NaYBi2MgI12 [P312] by r2SCAN -> volume 43 Å³ per atom
Hf₃O₈Si [#215] by r2SCAN -> volume 10 Å³ per atom
AsPSc₂ [#194] by r2SCAN -> volume 20 Å³ per atom
AgB₂O₆V [#36] by r2SCAN -> volume 13 Å³ per atom
F₇SbSr [#2] by r2SCAN -> volume 15 Å³ per atom
La4O4(O2)3 [C2/m] by r2SCAN -> volume 17 Å³ per atom
PrZr2Ir2 [I4/mmm] by r2SCAN -> volume 23 Å³ per atom
SrBeGeO4 [Cc] by r2SCAN -> volume 13 Å³ per atom